Calculated properties

At the r2SCAN level, Zr3NiPdPtAl3 [#174] shows a bulk modulus B of 154 GPa. According to r2SCAN, PdPt3Zn4 [#139] has a bulk modulus B of 188 GPa.